DFT results

MEAM (force field) gives MnFeNi6 (P4/mmm, #123) (+1% biaxial strain in the (001) plane) a volume of 11.4 Å³/atom.

PET-MAD-S 1.6 (machine-learned potential) predicts that InGaAs2 (P3m1, #156) (on the lattice of InGaSb2) has a lowest optical phonon at the zone centre (negative if imaginary) of 60.68 cm⁻¹.